Calculated properties

With rigid-ion Morse (force field), we obtain for a (001)-oriented surface of karrooite (magnesium dititanate) in No. 63 (slab thickness = 15.2 Å) a surface formation energy of 1.4 J/m².

Calculations on a (11-20)-oriented surface of ordered GaP0.25As0.75 in No. 160 (slab thickness = 4.0 Å) with SevenNet-l3i5 (machine-learned potential) yield a surface formation energy of 0.5 J/m².

With CHGNet 0.3.0+D3(BJ) (machine-learned potential), we obtain for the (100) surface of YSc2InN4 in I-4m2 (4.6 Å film) a surface formation energy of 0.9 J/m².

In the lab, ZrO2 (tetragonal, P42/nmc) shows a mean surface energy of 0.9 J/m² (powder, nanostructure, surface enthalpy, nanocrystalline, area from XRD crystallite size, oxide melt solution calorimetry). Calculations on a (100)-oriented surface of zirconia in No. 137 (slab thickness = 5.4 Å) with revPBE yield a surface formation energy of 1.5 J/m².

Calculations on a (110)-oriented surface of B2 ruthenium aluminide in No. 221 (slab thickness = 10.5 Å) with PET-OMat-S (machine-learned potential) yield a surface formation energy of 2.1 J/m².

With DFT (PBE), we obtain for the (11-20) surface of GaAl3N4 in P3m1 (6.3 Å film) a surface formation energy of 2.0 J/m².

With r2SCAN meta-GGA, we obtain for a (001)-oriented surface of ReSTe in No. 216 (slab thickness = 10.2 Å) (remark: doubtful: it includes the strain energy of another functional's geometry) a surface formation energy of 0.6 J/m².

With MACE-MPA-0+D3(BJ) (machine-learned potential), we obtain for a (100)-oriented surface of tetragonal double perovskite Sr2GaSbO6 (slab thickness = 8.3 Å) a surface formation energy of 1.4 J/m².

Calculations on a (010)-oriented surface of PdAuSn8 in No. 21 (slab thickness = 11.6 Å) with PET-OMat-S (machine-learned potential) yield a surface formation energy of 0.3 J/m².

With DFT (PBE), we obtain for a (11-20)-oriented surface of WSiC2 in No. 186 (slab thickness = 7.8 Å) a surface formation energy of 1.9 J/m².

With r2SCAN meta-GGA, we obtain for a (100)-oriented surface of LaOs2Si2 in No. 139 (slab thickness = 8.4 Å) a surface formation energy of 2.3 J/m².

Measurements on the (110) surface of ZnTe (F-43m) find a surface energy of 0.56 J/m² ((110) face, fracture energy, fracture experiments). Calculations on a (110)-oriented surface of cubic zinc telluride (slab thickness = 19.7 Å) with r2SCAN meta-GGA (remark: doubtful: it includes the strain energy of another functional's geometry) yield a surface formation energy of 0.3 J/m².